Computed values

Calculations on a-Ti<sub>0.50</sub>Si<sub>0.50</sub>/Si interface model 19 with S_Si in plane 2 (site 1, 4 Si in the first shell) with r²SCAN (our DFT code, on VASP's structure) yield a segregation energy from the bulk of -2.06 eV and a shift of the electron barrier of -0.294 eV.
With r²SCAN (our DFT code, on VASP's structure), we obtain for the Se-on-Si defect in atomic layer 4 (site 1, next to 4 Si atoms) of the Si/amorphous Ti<sub>0.50</sub>Si<sub>0.50</sub> junction, wide sample 1 a segregation energy from the bulk of -1.41 eV and a shift of the electron barrier of -0.240 eV.
Calculations on a-Pt<sub>0.50</sub>Si<sub>0.50</sub>/Si interface model 4 with As_Si in plane 2 (site 1, 4 Si in the first shell) with HSE06 with spin–orbit coupling yield a segregation energy from the bulk of -1.12 eV and a shift of the electron barrier of -0.430 eV.
With HSE06 with spin–orbit coupling, we obtain for wide sample 4 of the Si<sub>0.5</sub>Ge<sub>0.5</sub>/amorphous Ti<sub>0.50</sub>(Si,Ge)0.50 interface with As in place of Si at site 1 of layer 5 (surrounded by 3 Ge and 1 Si) a segregation energy from the bulk of -0.6 eV and a shift of the electron barrier of -0.339 eV.
Calculations on B for Si in plane 2 (site 1, with 4 Si as neighbours) at a contact of amorphous Ti0.50Si0.50 on Si, sample 26 with r²SCAN (our DFT code, unrelaxed, k points: 4) yield a segregation energy from the bulk of -0.68 eV and a shift of the electron barrier of 0.177 eV.
With PET-MAD (a learned potential, unrelaxed), we obtain for substitutional In on Si site 22, coordinated by 8 Ti and 2 Si, on the film side of the interface between Si and amorphous Ti<sub>0.50</sub>Si<sub>0.50</sub> (wide sample 4) a segregation energy from the bulk of 0.27 eV.
With HSE06 with spin–orbit coupling, we obtain for Sn for Si in the film (site 1, with 4 Ti and 3 Ge as neighbours) at a contact of amorphous Ti0.62(Si,Ge)0.38 on Si0.5Ge0.5, sample 3 a segregation energy from the bulk of 0.33 eV and a shift of the electron barrier of -0.034 eV.
With r²SCAN (VASP, relaxed, cells: 2), we obtain for a-Co<sub>0.50</sub>Si<sub>0.50</sub>/Si interface model 2 with P_Si in plane 3 (site 3, 4 Si in the first shell) a segregation energy from the bulk of -0.73 eV, a shift of the electron barrier of -0.550 eV and a volume added by the dopant of -1.39 Å³.
With r²SCAN (VASP, relaxed, k points: 4), we obtain for Al for Ge in plane 5 (site 3, with 1 Ge and 3 Si as neighbours) at a contact of amorphous Ti0.50(Si,Ge)0.50 on Si0.5Ge0.5, sample 13 a segregation energy from the bulk of -0.07 eV, a shift of the electron barrier of 0.624 eV and a volume added by the dopant of -0.809 Å³.
With r²SCAN (our DFT code, on VASP's structure), we obtain for Ga_Si at the a-Ti<sub>0.50</sub>Si<sub>0.50</sub>/Si contact (sample 7, plane 2, site 2, neighbours: 1 Ti, 4 Si) a segregation energy from the bulk of -0.81 eV and a shift of the electron barrier of 0.111 eV.
Calculations on the B dopant occupying Si site 2 in layer 3 of an amorphous Ti<sub>0.62</sub>(Si,Ge)0.38 contact to Si<sub>0.5</sub>Ge<sub>0.5</sub> (2 Ge and 2 Si nearest neighbors, sample 1) with r²SCAN (VASP, unrelaxed) yield a segregation energy from the bulk of -0.17 eV and a shift of the electron barrier of 0.450 eV.
With HSE06 with spin–orbit coupling, we obtain for a-Ni<sub>0.50</sub>Si<sub>0.50</sub>/Si interface model 3 with S_Si in plane 1 (site 1, 4 Si in the first shell) a segregation energy from the bulk of -1.74 eV and a shift of the electron barrier of -0.756 eV.
Calculations on a-Ti<sub>0.50</sub>Si<sub>0.50</sub>/Si interface model 17 with P_Si in plane 5 (site 1, 4 Si in the first shell) with r²SCAN (VASP, unrelaxed) yield a segregation energy from the bulk of -0.24 eV and a shift of the electron barrier of -0.962 eV.
Calculations on In for Si in plane 3 (site 1, with 3 Ge and 1 Si as neighbours) at a contact of amorphous Ti0.33(Si,Ge)0.67 on Si0.5Ge0.5, sample 4 with HSE06 with spin–orbit coupling yield a segregation energy from the bulk of -0.8 eV and a shift of the electron barrier of 0.364 eV.
With HSE06 with spin–orbit coupling, we obtain for the Al impurity occupying Si site 5 in the amorphous Ti<sub>0.62</sub>Si<sub>0.38</sub> contact film on Si (sample 1, neighbouring atoms: 6 Ti and 2 Si) a segregation energy from the bulk of -1.04 eV and a shift of the electron barrier of 0.041 eV.
Calculations on Sb for Si in plane 2 (site 2, with 1 Co and 4 Si as neighbours) at a contact of amorphous Co0.50Si0.50 on Si, sample 1 with r²SCAN (our DFT code, on VASP's structure) yield a segregation energy from the bulk of -0.61 eV and a shift of the electron barrier of -0.170 eV.
With HSE06 (VASP, unrelaxed, k points: 2, spin orbit: False), we obtain for interstitial B in the amorphous film of an a-Hf<sub>0.50</sub>Si<sub>0.50</sub>/Si contact (site 2, 3 Hf and 5 Si neighbors, sample 3) a segregation energy from the bulk of -0.86 eV and a shift of the electron barrier of 0.042 eV.
Calculations on the Ga dopant occupying Si site 1 in layer 2 of an amorphous Ti<sub>0.62</sub>(Si,Ge)0.38 contact to Si<sub>0.5</sub>Ge<sub>0.5</sub> (1 Ge and 3 Si nearest neighbors, sample 3) with HSE06 with spin–orbit coupling yield a segregation energy from the bulk of -0.51 eV and a shift of the electron barrier of 0.104 eV.
Calculations on S in a void on the film side of the a-Ti<sub>0.62</sub>(Si,Ge)0.38/Si<sub>0.5</sub>Ge<sub>0.5</sub> interface (sample 4, site 1, coordinated by 4 Ti, 2 Ge and 1 Si) with r²SCAN (our DFT code, on VASP's structure) yield a segregation energy from the bulk of -2.54 eV and a shift of the electron barrier of 0.043 eV.
Calculations on the P dopant occupying Si site 1 in layer 1 of an amorphous Ti<sub>0.50</sub>(Si,Ge)0.50 contact to Si<sub>0.5</sub>Ge<sub>0.5</sub> (3 Ge and 1 Si nearest neighbors, sample 15) with HSE06 (VASP, unrelaxed, k points: 2) yield a segregation energy from the bulk of -0.75 eV and a shift of the electron barrier of -0.520 eV.
Calculations on a-Ti<sub>0.50</sub>Si<sub>0.50</sub>/Si interface model 14 with Sb_Si in plane 3 (site 1, 4 Si in the first shell) with HSE06 with spin–orbit coupling (remark: the film changed) yield a segregation energy from the bulk of -0.76 eV and a shift of the electron barrier of 0.068 eV.
With r²SCAN (VASP, relaxed), we obtain for a-Mo<sub>0.33</sub>Si<sub>0.67</sub>/Si interface model 3 with Sn_Si in plane 3 (site 1, 4 Si in the first shell) a segregation energy from the bulk of 0.15 eV, a shift of the electron barrier of -0.09 eV and a volume added by the dopant of 5.97 Å³.
Calculations on Sb for Ge in plane 4 (site 1, with 4 Ge as neighbours) at a contact of amorphous Ti0.50Ge0.50 on Ge, sample 1 with r²SCAN (VASP, relaxed) yield a segregation energy from the bulk of -0.29 eV, a shift of the electron barrier of -0.631 eV and a volume added by the dopant of 9.00 Å³.
With r²SCAN (our DFT code, unrelaxed, cells: 2, k points: 3), we obtain for the P dopant occupying Si site 1 in layer 2 of an amorphous Ni<sub>0.50</sub>(Si,Ge)0.50 contact to Si<sub>0.5</sub>Ge<sub>0.5</sub> (3 Ge and 1 Si nearest neighbors, sample 4) a segregation energy from the bulk of -1.06 eV and a shift of the electron barrier of -0.330 eV.
With r²SCAN (our DFT code, on VASP's structure), we obtain for the S impurity occupying Ge site 7 in the amorphous Ti<sub>0.50</sub>Ge<sub>0.50</sub> contact film on Ge (sample 2, neighbouring atoms: 4 Ti and 1 Ge) a segregation energy from the bulk of -3.21 eV and a shift of the electron barrier of -0.018 eV.
Calculations on a-Mo<sub>0.33</sub>Si<sub>0.67</sub>/Si interface model 4 with Sb_Si in plane 2 (site 1, 4 Si in the first shell) with r²SCAN (VASP, relaxed) yield a segregation energy from the bulk of -0.68 eV, a shift of the electron barrier of -0.395 eV and a volume added by the dopant of 8.33 Å³.
Calculations on a-Ni<sub>0.50</sub>Si<sub>0.50</sub>/Si interface model 3 with Sb_Si in plane 1 (site 1, 4 Si in the first shell) with r²SCAN (our DFT code, on VASP's structure, spin orbit: False) yield a segregation energy from the bulk of -1.14 eV and a shift of the electron barrier of -0.306 eV.
Calculations on C in a film-side void at the a-Ti<sub>0.50</sub>Si<sub>0.50</sub>/Si interface (sample 4, site 2, neighbors: 1 Ti) with r²SCAN (VASP, relaxed) yield a segregation energy from the bulk of -1.01 eV, a shift of the electron barrier of 0.189 eV and a volume added by the dopant of 11.9 Å³.
Calculations on a-Y<sub>0.33</sub>Si<sub>0.67</sub>/Si interface model 4 with B_Si in plane 2 (site 1, 4 Si in the first shell) with HSE06 with spin–orbit coupling yield a segregation energy from the bulk of -0.57 eV and a shift of the electron barrier of 0.541 eV.
Calculations on C substituting for Si in atomic layer 1 (site 2, coordinated by 2 Ti, 2 Ge and 1 Si) in sample 13 of an amorphous Ti<sub>0.50</sub>(Si,Ge)0.50 contact on Si<sub>0.5</sub>Ge<sub>0.5</sub> with HSE06 with spin–orbit coupling yield a segregation energy from the bulk of -1.03 eV and a shift of the electron barrier of 0.158 eV.
Calculations on the Se dopant occupying Si site 2 in layer 5 of an amorphous Ti<sub>0.50</sub>(Si,Ge)0.50 contact to Si<sub>0.5</sub>Ge<sub>0.5</sub> (1 Ge and 3 Si nearest neighbors, sample 13) with HSE06 with spin–orbit coupling yield a segregation energy from the bulk of -0.62 eV and a shift of the electron barrier of -0.770 eV.
Calculations on the B impurity occupying Ge site 5 in the amorphous Ti<sub>0.50</sub>Ge<sub>0.50</sub> contact film on Ge (sample 3, neighbouring atoms: 5 Ti and 3 Ge) with r²SCAN (VASP, unrelaxed, k points: 2) yield a segregation energy from the bulk of -0.1 eV and a shift of the electron barrier of 0.036 eV.